Simulation summary

ScIn3O6 [R3, no. 146] (-3% [0001] uniaxial strain) was studied in MACE-MPA-0 (machine-learned potential), where its E_strain equals 5.804 meV per atom and its uniaxial stress (+ tensile, − compressive) equals -4.747 GPa.

Within PET-MAD-S 1.6 (machine-learned potential), CsLiCrO4 [F-43m] (+1.5% biaxial strain in the (111) plane) is found to have an E_strain of 1.692 meV per atom and an average in-plane normal stress (+ tensile, − compressive) of 0.993 GPa.

Within DFT-PBEsol, Y2Sc4InN7 [I4mm, no. 107] (under +1.5% shear between [100] and [001]) is found to have an E_strain of 1.150 meV per atom and a shear stress σ_s of 1.993 GPa.

GeSiS2Se2 [C2, no. 5] (+1% [001] uniaxial strain) was studied in PET-OMat-S (machine-learned potential), where its E_strain equals 0.206 meV per atom and its uniaxial stress (+ tensile, − compressive) equals 0.248 GPa.